Within WC, C(N)× (next to 2 Cr and 4 Ti) in Ti4CrCN4 (C2/m) (relative to the pure elements, supercell of 30 atoms) (remark: not the ground state; doubtful: it includes the strain energy of another functional's geometry) is found to have a formation energy E_f of 2.0 eV.